Simulation summary

When the gas-phase dissociative electron attachment e⁻ + MoCpCl(CO)3 → MoCl(CO)3⁻ + Cp is calculated with PBE0-D3(BJ)//ωB97X-D3(BJ) (remark: not checked against measurements), the 0 K thermochemical limit for the reaction is -0.15 eV.